[PBE] GePb3C3Sn [Pm], (100) in-plane biaxial strain of +2%, no out-of-plane cell relaxation: electronic DOS in a window of about ±0.2 eV centered on the Fermi energy = 0.227 states/eV per atom, strain-induced change in total energy = 8.432 meV atom⁻¹, average in-plane normal stress (+ tensile, − compressive) = 2.906 GPa
[LDA] LiPd2Pb [Fm-3m]: electronic DOS in a window of about ±0.2 eV centered on the Fermi energy = 0.436 states/eV per atom, average v_F = 7.696 10⁵ m/s
[r2SCAN] W4MoCAs4 [P3m1], biaxially strained by -1.5% in the (11-20) plane: electronic DOS in a window of about ±0.2 eV centered on the Fermi energy = 0.366 states/eV per atom, strain-induced change in total energy = 10.14 meV atom⁻¹, average in-plane normal stress (+ tensile, − compressive) = -7.343 GPa
[LDA] CeC [Fm-3m], keeping the CeN lattice: electronic DOS in a window of about ±0.2 eV centered on the Fermi energy = 0.883 states/eV per atom
[LDA] Nb2WGe6 [C222]: electronic DOS in a window of about ±0.2 eV centered on the Fermi energy = 0.316 states/eV per atom
[WC] PtPd2 [I4/mmm]: electronic DOS in a window of about ±0.2 eV centered on the Fermi energy = 2.074 states/eV per atom, average v_F = 2.849 10⁵ m/s
[PBEsol] Si2CGe [R3m], (0001) in-plane biaxial strain of +4.5%, no out-of-plane cell relaxation: electronic DOS in a window of about ±0.2 eV centered on the Fermi energy = 0.071 states/eV per atom, strain-induced change in total energy = 42.42 meV atom⁻¹, average in-plane normal stress (+ tensile, − compressive) = 8.787 GPa
[PBE] TaVS5 [I4mm], at 4 GPa: electronic DOS in a window of about ±0.2 eV centered on the Fermi energy = 0.539 states/eV per atom
[rSCAN] Mn6Ga2CN [P4/mmm], under uniaxial strain of -2.25% in the [001] direction: electronic DOS in a window of about ±0.2 eV centered on the Fermi energy = 0.588 states/eV per atom, spin polarization near E_F = -31.67 %, maximum spin magnetic moment on a single atom = 2.991 Bohr magnetons
[MS2] MoReSe4 [P-6m2], at 1.5 GPa: electronic DOS in a window of about ±0.2 eV centered on the Fermi energy = 0.553 states/eV per atom
[LDA] ZnTiIr2 [Fm-3m] (remark: doubtful): electronic DOS in a window of about ±0.2 eV centered on the Fermi energy = 0.100 states/eV per atom
[TPSS] fcc Ir [Fm-3m], at 12 GPa: electronic DOS in a window of about ±0.2 eV centered on the Fermi energy = 0.862 states/eV per atom, average v_F = 8.269 10⁵ m/s
[revTPSS] CaCdSn2 [P4/mmm], biaxially strained by +1.2% in the (001) plane: electronic DOS in a window of about ±0.2 eV centered on the Fermi energy = 0.387 states/eV per atom, strain-induced change in total energy = 0.918 meV atom⁻¹, average in-plane normal stress (+ tensile, − compressive) = 1.007 GPa
[LDA] CoPtNi [Imm2], +2% biaxial strain in the (001) plane, other dimensions held: electronic DOS in a window of about ±0.2 eV centered on the Fermi energy = 1.085 states/eV per atom, average v_F = 2.928 10⁵ m/s, spin polarization near E_F = -65.17 %, maximum spin magnetic moment on a single atom = 1.839 Bohr magnetons
[r2SCAN] VTiSi2 [Cmmm], +3% axial strain along [001] at fixed cross-section: electronic DOS in a window of about ±0.2 eV centered on the Fermi energy = 0.624 states/eV per atom, average v_F = 3.457 10⁵ m/s, strain-induced change in total energy = 10.66 meV atom⁻¹, applied uniaxial stress (σ > 0 for tension) = 7.915 GPa
[LDA] ScV2N2I [P-6m2]: electronic DOS in a window of about ±0.2 eV centered on the Fermi energy = 0.777 states/eV per atom, maximum spin magnetic moment on a single atom = 0.000 Bohr magnetons